DFT results

HfSSe (No. 186) | TASK | hole mass (harmonic mean over directions) 0.385 m_e
1T-PtS2, +6.75% shear strain between [11-20] and [0001] | r2SCAN (remark: doubtful) | hole mass (harmonic mean over directions) 0.515 m_e
C34H20F4O2 (P-1), at 3 GPa | rVV10 (remark: doubtful) | hole mass (harmonic mean over directions) 1.359 m_e
KBaP (F-43m), +1.2% biaxial strain in the (110) plane | LDA (remark: doubtful) | hole mass (harmonic mean over directions) 1.125 m_e